Simulation summary

B2O3 [Ia-3] by r²SCAN → magnetic moment 0.00 Bohr magnetons per atom
ThMgAsN [P4/nmm], temperature: 300, mass of: Th, mass: 124.0 by Boltzmann equation in the hybrid HSE06, with Th's mass set to 124 → relative coherence contribution to the lattice thermal conductivity at room temperature (BTE, HSE06, mass of one element modified) 1.20 %, relative contribution of four-phonon processes to the scattering of heat-carrying modes at room temperature, from the HSE06 Boltzmann transport equation with the atomic mass of one element modified 7.0 %, phonon mean free path at 50% cumulative lattice thermal conductivity at room temperature (BTE, HSE06, one element's mass changed) 31.1 nm, HSE06 phonon BTE thermal conductivity in the a direction at room temperature with a modified mass for one atomic species 16.05 W m-1 K-1, HSE06 phonon thermal conductivity in the b direction at room temperature from Boltzmann transport theory with one element's mass artificially altered 16.05 W m-1 K-1, κph parallel to c at room temperature from the Peierls–Boltzmann equation at the HSE06 level, with one element assigned a different mass 3.95 W m-1 K-1
Ba6IrAu [R3] by r²SCAN → logarithmic moment ω_log of the Eliashberg spectral function at the r2SCAN level 5.5 meV, twice the first moment of the Eliashberg function α²F(ω) 6 meV²
HfBeGe [P-6m2] by PBEsol → mean atomic volume 14.4 Å^3/atom
RbInReO4Br3 [P1], temperature: 300 by Boltzmann equation in PET-MAD, on a structure that the potential relaxed and DFT didn't → mean frequency-normalised phonon linewidth at room temperature from MLIP-based Boltzmann transport 36.46 %
Li6Cd5SnSb4 [I-4] by Meep, on r2SCAN+rVV10 with the gap of HSE06 → extinction ratio of the wire grid at 365 nm 64.3 dB, transmittance of the wire-grid polariser at a wavelength of 365 nm 58 %
CaZr4P5 [R-3m] by r²SCAN → calculated VBM–CBM gap 0.00 eV
PtAlO2 [R-3m] by r²SCAN → B0 239 GPa
Zn6Mn5Ge3N14 [P1] by r²SCAN (remark: the magnetic order is undecided) → magnetic moment 0.00 Bohr magnetons per atom
Be6SiO8 [Pnma] by r²SCAN → B0 184 GPa
InSb3Te6(20-1) surface [P21/m] by r2SCAN+rVV10 → specific surface energy 0.27 J/m²
Bi2S3 [R-3m] by HSE06 → calculated VBM–CBM gap 1.28 eV; vs experimental value: Bi2S3 (phase not stated): band gap = 1.3 eV (direct, approximate)
WMo2O6 [Pbcn] by r2SCAN+U → magnetic moment 0.00 Bohr magnetons per atom
PtSnS [Pbca], temperature: 300 by Boltzmann equation in PET-MAD, on a structure that the potential relaxed and DFT didn't → relative coherence contribution to the lattice thermal conductivity at room temperature (BTE, machine-learned potential) 0.51 %, four-phonon scattering fraction for heat-carrying phonons at room temperature (BTE, MLIP) 4.3 %, Λ50 at room temperature (phonon BTE, MLIP) 107.9 nm, κ_lat (a axis, 300 K, MLIP-BTE) 15.13 W m-1 K-1, lattice thermal conductivity κb at room temperature from BTE calculations with an ML potential 17.33 W m-1 K-1, MLIP-based BTE lattice thermal conductivity along c at room temperature 9.28 W m-1 K-1
VO(AsO4) [P4/n], temperature: 300 by HSE06+D3 → c-axis lattice thermal conductivity at room temperature from the Boltzmann transport equation with HSE06 3.41 W m-1 K-1
Mg2Zn7V6O24 [I-4], temperature: 300 by Boltzmann equation in PET-MAD, on a structure that the potential relaxed and DFT didn't → relative coherence contribution to the lattice thermal conductivity at room temperature (BTE, machine-learned potential) 45.16 %, four-phonon scattering fraction for heat-carrying phonons at room temperature (BTE, MLIP) 9.7 %, Λ50 at room temperature (phonon BTE, MLIP) 17.0 nm, κ_lat (a axis, 300 K, MLIP-BTE) 1.77 W m-1 K-1, lattice thermal conductivity κb at room temperature from BTE calculations with an ML potential 1.77 W m-1 K-1, MLIP-based BTE lattice thermal conductivity along c at room temperature 1.16 W m-1 K-1
AgP3 [I-42d] by r²SCAN → crystallographic density Dx 4.28 g/cc, ΔE vs. competing phases 139 meV/atom, crystal binding energy relative to isolated atoms 3.17 eV per atom; vs experimental value: AgP3 (phase not stated): density = 3.881 g/cm³
Ca2Al3Zr14N19 [P3m1] by r²SCAN → shear modulus of elasticity 146 GPa, E-modulus 361 GPa
ZrW2N4 [Pbcn] by HSE06 → calculated VBM–CBM gap 1.24 eV
chalcopyrite BeSiN2 by r²SCAN → magnetic moment 0.00 Bohr magnetons per atom
LiGaTi2O6 [Cm] by PBEsol → mean atomic volume 10.7 Å^3/atom
BiGaGe2Te6 [R3] by r2SCAN+rVV10 → shear modulus of elasticity 15 GPa, E-modulus 38 GPa
ZnBe4S5 [I-4] by a fit to the RPA's screening (on r2SCAN's bands) → inverse screening length μ 1.32 Å⁻¹
NaSrCu2Sb2 [P-3m1] by phonons alone in r2SCAN, at 300 K → electron mean free path λ at room temperature (r2SCAN) 20.9 nm